First-principles data

| compound | case | method | remark | result |
|---|---|---|---|---|
| hydroxylated m-ZrO2(-111) slab carrying 4.5 bridging OH per nm² | reaction Ru(C6H6)(chd) → Ru(C6H6)* + chd (Ru(C6H6)(chd) = (benzene)(1,3-cyclohexadiene)ruthenium), 1.33 nm² cell, gas at 10 Pa | transition-state theory on HSE06-D3(BJ)//r²SCAN+rVV10 | not checked against measurements | E_a for desorption of the gaseous product (Arrhenius, 250 °C) 0.67 eV; base-10 logarithm of the product desorption rate constant in s⁻¹ at 250 °C 10.1 |
| bare W2N(001) with the tetragonal β-Mo2N structure | MoO2Cl2 adsorbed on a full inhibitor layer of (dimethylamino)trimethylsilane (bound by SiMe3(NMe2) → SiC5H14N* + ½ H2; 2.0 per nm²), less one molecule per cell,, 1.46 nm² cell, gas at 10 Pa | transition-state theory on rev-vdW-DF2//r²SCAN+rVV10 | not checked against measurements; a better pose may have been missed; its electronic state is in doubt; the slab has a lower form; with estimated vibrations | log10 θ_mol,eq (fractional, non-reactive) at 400 °C 0.0 |
| pristine Cu(100) | reaction Ru(EtCp)2 → C14H17Ru* + H* (by C-H scission; Ru(EtCp)2 = bis(ethylcyclopentadienyl)ruthenium) at a full inhibitor layer of aniline (bound by aniline → C6H6N* + ½ H2; 3.9 per nm²), less one molecule per cell,, 1.01 nm² cell, gas at 10 Pa | transition-state theory on r²SCAN+rVV10 | not checked against measurements; crowded by its periodic images; the inhibitors move aside, over an unknown barrier; with estimated vibrations | Arrhenius activation energy for reaction from the adsorbed state (250 °C) 1.41 eV; log10(A / s⁻¹) for the reaction from the adsorbed state at 250 °C 13.7; log10 of the surface reaction rate constant relative to the adsorbed state, k in s⁻¹, T = 250 °C 0.1 |
| amorphous HfO2 with 6.7 OH per nm² | reaction HfCl4 → HfCl3* + Cl* at a full inhibitor layer of benzoic acid (bound by PhCOOH + OH* → C7H5O2* + H2O; 5.0 per nm²), less one molecule per cell,, 1.19 nm² cell, gas at 10 Pa | transition-state theory on rev-vdW-DF2//r²SCAN+rVV10 | not checked against measurements; from a constrained structure, not a true saddle; one patch of a glass that a learned potential made; the product can fall back, so it assumes a further step that takes 1 s; the top may be a constrained point on the way into the layer; with estimated vibrations | log10 of the net rate per site in s⁻¹ at 150 °C, ignoring competing reactions -11.7; log10 of the net rate per site in s⁻¹ at 250 °C, ignoring competing reactions -12.0; log10 of the net rate per site in s⁻¹ at 350 °C, ignoring competing reactions -12.2 |